Computed values

Task: estimate the ωB97X-D3(BJ) result for the gas-phase ligand exchange Al(CH3CH(CH3)O)(CH3)2 + GeH4 → AlH(CH3CH(CH3)O)(CH3) + GeH3CH3.
Answer: d(Al–H) of the new bond in the first product 1.59 Å, Al–H Mayer bond order in the first product (new bond) 0.96, partial atomic charge (Hirshfeld) on Al in product 1 0.58 e, length of the newly formed Ge–C bond in the second product 1.95 Å, Ge–C Mayer bond order in the second product (new bond) 1.06 and partial atomic charge of germanium in the second product (Hirshfeld method) 0.28 e